DFT results

1. LaLuSb2 in #123: DFT (PBEsol) mean atomic volume 30.5 Å³/atom